Calculated properties

Q: What does r2SCAN+rVV10 give for the band of the symmetric C-H stretch of CH3 bonded to C (one mode per cell) at the reacting site after the step O-H* + Si(nPr)(OMe)3 → O-Si(nPr)(OMe)2* + MeOH on α-cristobalite SiO2(101) surface with 4.9 single silanol groups per nm² (slab model with a cell area of 1.6 nm²) (remark: the product may have lower forms)?
A: The mean bond distance of the stretching bonds is 1.095 Å and the longitudinal interatomic force constant (Cartesian IFC) of the bond is 29.4 eV/Å².